DFT results

CH<sub>3</sub>OH* → CH<sub>3</sub>* + OH* on CH<sub>2</sub>CHCH<sub>2</sub>-precovered Ru(0001) (2.9 CH<sub>2</sub>CHCH<sub>2</sub>/nm²), slab cell with a surface area of 1.02 nm² by RPBE//rev-vdW-DF2 (remark: the program warned about an electronic state; a lower path, on which other bonds change too, may exist; it binds differently on the clean surface) -> energy of the transition state less that on the clean surface, both relative to the gas 0.27 eV